Calculated properties

1. gaseous MoF5(NH2), name: amidopentafluoromolybdenum: G0W0@ωB97X-D3(BJ)//ωB97X-D3(BJ) (remark: not checked against measurements) binding energy of occupied level 7 (counted from the highest, with levels of like energy grouped) 16.7 eV, binding energy of occupied level 8 (counted from the highest, with levels of like energy grouped) 16.9 eV, binding energy of occupied level 9 (counted from the highest, with levels of like energy grouped) 17.2 eV, binding energy of occupied level 10 (counted from the highest, with levels of like energy grouped) 17.9 eV, binding energy of occupied level 11 (counted from the highest, with levels of like energy grouped) 18.6 eV, binding energy of occupied level 12 (counted from the highest, with levels of like energy grouped) 19.1 eV
2. gaseous WO2F, name: fluorodioxotungsten: G0W0@ωB97X-D3(BJ)//ωB97X-D3(BJ) (remark: not checked against measurements) binding energy of occupied level 7 (counted from the highest, with levels of like energy grouped) 14.8 eV, binding energy of occupied level 8 (counted from the highest, with levels of like energy grouped) 16.5 eV, binding energy of occupied level 9 (counted from the highest, with levels of like energy grouped) 17.4 eV, binding energy of occupied level 10 (counted from the highest, with levels of like energy grouped) 28.9 eV, binding energy of occupied level 11 (counted from the highest, with levels of like energy grouped) 37.2 eV
3. gaseous Sc(OH)3, name: trihydroxoscandium: G0W0@ωB97X-D3(BJ)//ωB97X-D3(BJ) (remark: not checked against measurements) binding energy of occupied level 7 (counted from the highest, with levels of like energy grouped) 39.2 eV
4. gaseous SiH2(OSiMe3), name: dihydrido(trimethylsiloxo)silicon: G0W0@ωB97X-D3(BJ)//ωB97X-D3(BJ) (remark: not checked against measurements) binding energy of occupied level 7 (counted from the highest, with levels of like energy grouped) 13.5 eV, binding energy of occupied level 8 (counted from the highest, with levels of like energy grouped) 13.7 eV, binding energy of occupied level 9 (counted from the highest, with levels of like energy grouped) 13.7 eV, binding energy of occupied level 10 (counted from the highest, with levels of like energy grouped) 14.2 eV, binding energy of occupied level 11 (counted from the highest, with levels of like energy grouped) 14.7 eV, binding energy of occupied level 12 (counted from the highest, with levels of like energy grouped) 14.7 eV
5. gaseous ReBr, name: rhenium monobromide: G0W0@ωB97X-D3(BJ)//ωB97X-D3(BJ) (remark: not checked against measurements; a ground state's spin is unsure) binding energy of occupied level 7 (counted from the highest, with levels of like energy grouped) 11.9 eV, binding energy of occupied level 8 (counted from the highest, with levels of like energy grouped) 12.8 eV, binding energy of occupied level 9 (counted from the highest, with levels of like energy grouped) 22.7 eV, binding energy of occupied level 10 (counted from the highest, with levels of like energy grouped) 23.3 eV
6. gaseous PtMe3(OH), name: hydroxotrimethylplatinum: G0W0@ωB97X-D3(BJ)//ωB97X-D3(BJ) (remark: not checked against measurements) binding energy of occupied level 7 (counted from the highest, with levels of like energy grouped) 12.8 eV, binding energy of occupied level 8 (counted from the highest, with levels of like energy grouped) 13.5 eV, binding energy of occupied level 9 (counted from the highest, with levels of like energy grouped) 13.7 eV, binding energy of occupied level 10 (counted from the highest, with levels of like energy grouped) 14.1 eV, binding energy of occupied level 11 (counted from the highest, with levels of like energy grouped) 15.0 eV, binding energy of occupied level 12 (counted from the highest, with levels of like energy grouped) 15.2 eV
7. gaseous Rh(CO)(PMe3), name: carbonyl(trimethylphosphine)rhodium: G0W0@ωB97X-D3(BJ)//ωB97X-D3(BJ) (remark: not checked against measurements) binding energy of occupied level 7 (counted from the highest, with levels of like energy grouped) 8.9 eV, binding energy of occupied level 8 (counted from the highest, with levels of like energy grouped) 10.1 eV, binding energy of occupied level 9 (counted from the highest, with levels of like energy grouped) 12.3 eV, binding energy of occupied level 10 (counted from the highest, with levels of like energy grouped) 14.2 eV, binding energy of occupied level 11 (counted from the highest, with levels of like energy grouped) 14.6 eV, binding energy of occupied level 12 (counted from the highest, with levels of like energy grouped) 14.7 eV
8. gaseous SiFI2, name: fluorodiiodosilyl radical: G0W0@ωB97X-D3(BJ)//ωB97X-D3(BJ) (remark: not checked against measurements) binding energy of occupied level 7 (counted from the highest, with levels of like energy grouped) 12.2 eV, binding energy of occupied level 8 (counted from the highest, with levels of like energy grouped) 14.4 eV, binding energy of occupied level 9 (counted from the highest, with levels of like energy grouped) 14.9 eV, binding energy of occupied level 10 (counted from the highest, with levels of like energy grouped) 16.3 eV, binding energy of occupied level 11 (counted from the highest, with levels of like energy grouped) 18.6 eV, binding energy of occupied level 12 (counted from the highest, with levels of like energy grouped) 21.6 eV
9. gaseous GeCl3(NCO), name: trichloro(isocyanato)germane: G0W0@ωB97X-D3(BJ)//ωB97X-D3(BJ) binding energy of occupied level 7 (counted from the highest, with levels of like energy grouped) 16.5 eV, binding energy of occupied level 8 (counted from the highest, with levels of like energy grouped) 16.7 eV, binding energy of occupied level 9 (counted from the highest, with levels of like energy grouped) 16.8 eV, binding energy of occupied level 10 (counted from the highest, with levels of like energy grouped) 18.1 eV
10. gaseous IrCl3, name: iridium trichloride: G0W0@ωB97X-D3(BJ)//ωB97X-D3(BJ) (remark: not checked against measurements) binding energy of occupied level 7 (counted from the highest, with levels of like energy grouped) 12.2 eV, binding energy of occupied level 8 (counted from the highest, with levels of like energy grouped) 12.5 eV, binding energy of occupied level 9 (counted from the highest, with levels of like energy grouped) 12.9 eV, binding energy of occupied level 10 (counted from the highest, with levels of like energy grouped) 13.0 eV, binding energy of occupied level 11 (counted from the highest, with levels of like energy grouped) 13.1 eV, binding energy of occupied level 12 (counted from the highest, with levels of like energy grouped) 13.3 eV
11. gaseous PMe2(OSiMe3), name: dimethyl(trimethylsiloxy)phosphine: G0W0@ωB97X-D3(BJ)//ωB97X-D3(BJ) binding energy of occupied level 7 (counted from the highest, with levels of like energy grouped) 13.3 eV, binding energy of occupied level 8 (counted from the highest, with levels of like energy grouped) 13.6 eV, binding energy of occupied level 9 (counted from the highest, with levels of like energy grouped) 14.0 eV, binding energy of occupied level 10 (counted from the highest, with levels of like energy grouped) 14.4 eV, binding energy of occupied level 11 (counted from the highest, with levels of like energy grouped) 14.6 eV, binding energy of occupied level 12 (counted from the highest, with levels of like energy grouped) 14.9 eV
12. gaseous PF2Br, name: bromodifluorophosphine: G0W0@ωB97X-D3(BJ)//ωB97X-D3(BJ) binding energy of occupied level 7 (counted from the highest, with levels of like energy grouped) 18.0 eV, binding energy of occupied level 8 (counted from the highest, with levels of like energy grouped) 19.0 eV
13. gaseous Nb(NtBu)Br, name: bromo(tert-butylimido)niobium: G0W0@ωB97X-D3(BJ)//ωB97X-D3(BJ) (remark: not checked against measurements) binding energy of occupied level 7 (counted from the highest, with levels of like energy grouped) 11.3 eV, binding energy of occupied level 8 (counted from the highest, with levels of like energy grouped) 12.3 eV, binding energy of occupied level 9 (counted from the highest, with levels of like energy grouped) 12.4 eV, binding energy of occupied level 10 (counted from the highest, with levels of like energy grouped) 13.1 eV, binding energy of occupied level 11 (counted from the highest, with levels of like energy grouped) 13.9 eV, binding energy of occupied level 12 (counted from the highest, with levels of like energy grouped) 15.2 eV
14. gaseous Sb(OEt), name: ethoxoantimony: G0W0@ωB97X-D3(BJ)//ωB97X-D3(BJ) (remark: not checked against measurements) binding energy of occupied level 7 (counted from the highest, with levels of like energy grouped) 13.4 eV, binding energy of occupied level 8 (counted from the highest, with levels of like energy grouped) 13.9 eV, binding energy of occupied level 9 (counted from the highest, with levels of like energy grouped) 14.2 eV, binding energy of occupied level 10 (counted from the highest, with levels of like energy grouped) 14.9 eV, binding energy of occupied level 11 (counted from the highest, with levels of like energy grouped) 15.4 eV, binding energy of occupied level 12 (counted from the highest, with levels of like energy grouped) 16.0 eV
15. gaseous CuCp(thf), name: (cyclopentadienyl)(tetrahydrofuran)copper: G0W0@ωB97X-D3(BJ)//ωB97X-D3(BJ) (remark: not checked against measurements) binding energy of occupied level 7 (counted from the highest, with levels of like energy grouped) 12.4 eV, binding energy of occupied level 8 (counted from the highest, with levels of like energy grouped) 12.8 eV, binding energy of occupied level 9 (counted from the highest, with levels of like energy grouped) 12.9 eV, binding energy of occupied level 10 (counted from the highest, with levels of like energy grouped) 13.2 eV, binding energy of occupied level 11 (counted from the highest, with levels of like energy grouped) 13.5 eV, binding energy of occupied level 12 (counted from the highest, with levels of like energy grouped) 14.8 eV
16. gaseous PH2(OMe), name: methoxyphosphine: G0W0@ωB97X-D3(BJ)//ωB97X-D3(BJ) binding energy of occupied level 7 (counted from the highest, with levels of like energy grouped) 16.4 eV